Calculated properties

- rhombohedral Y3Ag3SnS8 in R-3m, tin-119 Mössbauer spectra: DFT (r2SCAN) Sn Mössbauer isomer shift with respect to CaSnO3 or SnO2 1.14 mm/s, ΔEQ(Sn) 0.13 mm/s, Sn-site Vzz -1.55 ×10²¹ V/m², η of the EFG at Sn 0.00
- tetragonal LaInSn2 in P4/mmm, tin-119 Mössbauer spectra: DFT (r2SCAN) Sn Mössbauer isomer shift with respect to CaSnO3 or SnO2 2.43 mm/s, ΔEQ(Sn) -1.51 mm/s, Sn-site Vzz 17.7 ×10²¹ V/m², η of the EFG at Sn 0.46